{"formula": "orthorhombic InHf4Ge", "sg": "Cmmm", "xc": "GAM", "heat of formation [eV atom⁻¹]": -0.21}
{"formula": "monoclinic CrIBr2", "sg": "C2", "case": "spins ferromagnetic", "xc": "rVV10", "heat of formation [eV atom⁻¹]": -0.97, "measured": "CrIBr2 (phase not stated): formation enthalpy -79 kcal/mol (298 K)"}
{"formula": "tetragonal Al5Ni2RuTi2", "sg": "P4/mmm", "xc": "HSE", "remark": "doubtful: it includes the strain energy of another functional's geometry", "heat of formation [eV atom⁻¹]": -0.65}
{"formula": "tetragonal HfCoMnSi2", "sg": "I-4m2", "xc": "RPA@PBEsol", "remark": "doubtful: it includes the strain energy of another functional's geometry", "heat of formation [eV atom⁻¹]": -0.49}
{"formula": "Sn2SSe3", "sg": "Cm", "case": "Cm order with 46% unlike pairs", "xc": "rVV10", "heat of formation [eV atom⁻¹]": -0.24}
{"formula": "monoclinic Be2MgS3", "sg": "Cc", "xc": "optB86b-vdW", "heat of formation [eV atom⁻¹]": -1.30}
{"formula": "orthorhombic Zn3Cu2Pt3", "sg": "Immm", "xc": "SevenNet-l3i5 (machine-learned potential)", "heat of formation [eV atom⁻¹]": -0.40}
{"formula": "orthorhombic InCo3Mn2", "sg": "Cmmm", "xc": "PET-OMat-S (machine-learned potential)", "heat of formation [eV atom⁻¹]": 0.05}
{"formula": "orthorhombic Ni5Co7", "sg": "Pmm2", "xc": "N12", "remark": "doubtful: it includes the strain energy of another functional's geometry", "heat of formation [eV atom⁻¹]": 0.01}
{"formula": "triclinic CdZnZr4N", "sg": "P-1", "xc": "r²SCAN", "heat of formation [eV atom⁻¹]": -0.71}
{"formula": "tetragonal CO2", "sg": "P42/mnm", "case": "started as P41212", "xc": "HSE", "remark": "doubtful: it includes the strain energy of another functional's geometry", "heat of formation [eV atom⁻¹]": -1.33}
{"formula": "monoclinic CoPt3Ge4", "sg": "Pm", "xc": "GGA-PBEsol", "heat of formation [eV atom⁻¹]": -0.47}
{"formula": "orthorhombic Mo5V", "sg": "Cmmm", "xc": "PET-OMat-S (machine-learned potential)", "heat of formation [eV atom⁻¹]": -0.07}
{"formula": "rhombohedral CuAg3F8", "sg": "R-3m", "xc": "GGA-PBEsol", "heat of formation [eV atom⁻¹]": -1.22}
{"formula": "tetragonal Sn4PdNiFe2Ta4", "sg": "I-4", "xc": "r²SCAN+rVV10", "heat of formation [eV atom⁻¹]": -0.17}
{"formula": "orthorhombic NiTiHf", "sg": "Pnma", "xc": "SevenNet-l3i5 (machine-learned potential)", "heat of formation [eV atom⁻¹]": -0.37}
{"formula": "tetragonal Mo5Ti3", "sg": "P4/mmm", "xc": "SG4", "heat of formation [eV atom⁻¹]": -0.12}
{"formula": "orthorhombic Al4Rh5Ti3", "sg": "Pmm2", "xc": "r²SCAN", "remark": "doubtful: it includes the strain energy of another functional's geometry", "heat of formation [eV atom⁻¹]": -0.83}
{"formula": "trigonal ZrHf2Se3Te3", "sg": "P3m1", "xc": "rev-vdW-DF2", "heat of formation [eV atom⁻¹]": -1.10}
{"formula": "W3NbSi8", "sg": "Cmmm", "xc": "GGA-PBEsol", "heat of formation [eV atom⁻¹]": -0.48}
{"formula": "monoclinic Mn4TaTi3", "sg": "C2/m", "xc": "r²SCAN", "heat of formation [eV atom⁻¹]": -0.09}
{"formula": "hexagonal Zr2Si", "sg": "P63/mmc", "xc": "r²SCAN+D3(BJ)", "heat of formation [eV atom⁻¹]": -0.68, "measured": "Zr2Si (I4/mcm): formation enthalpy -210 kJ/mol (298 K)"}
{"formula": "tetragonal Co2PtGe2", "sg": "P4/mbm", "xc": "GGA-PBEsol", "heat of formation [eV atom⁻¹]": -0.23}
{"formula": "rhombohedral Pb4MgS5", "sg": "R-3m", "xc": "r²SCAN", "heat of formation [eV atom⁻¹]": -0.83}